Calculated properties

Task: estimate the r2SCAN result for V at infinite dilution in eta-carbide-type W3Fe3N (remark: it replaces W).
Answer: heat of solution ΔH_sol at the solubility limit 0.85 eV, solute misfit volume -1.6 Å³ per solute atom and solute magnetic moment 0.5 μB

Q: What does r2SCAN give for a (0001)-oriented surface of rhombohedral Gd6BiO12 (R-3) (terminated by 3 O, with 3 O and 3 Gd beneath)?
A: The average surface stress (fxx + fyy)/2 (positive in tension) is 1.9 N/m.

Q: What does HSE06 give for a (100)-oriented surface of cubic Sr2AlSbO6 (Fm-3m) (AlSbO4-terminated, with Sr2O2 beneath, from the bulk band edges)?
A: The ionization potential is 6.78 eV.

Task: estimate the r2SCAN result for a (010)-oriented surface of triclinic Eu2Cu(SO4)2(TeO3)2 (P-1) (O-terminated, with O and EuSO2Te beneath).
Answer: surface formation energy 0.34 J m⁻²

Task: estimate the r2SCAN result for a (10-11)-oriented surface of ilmenite-type CuVO3 (R-3) (O-terminated, with Cu beneath, from the bulk band edges).
Answer: ionization potential 5.44 eV

Task: estimate the r2SCAN result for a (111)-oriented surface of cubic Ag3BiO4 (P-43n) (terminated by a half layer of Bi, with 3 O beneath).
Answer: work function φ 4.77 eV

Q: What does r²SCAN+rVV10 with HSE06 band edges give for a V_Se center in tetragonal In2TeSe2 (I4_1md)?
A: The PL band width W(300 K) for hole capture by the -1 state is 0.39 eV.

Q: What does r2SCAN give for Hf and P on each other's sites in HfP2 (Pnma) (charge: 0)?
A: The E_f (close antisite pair) is 3.45 eV.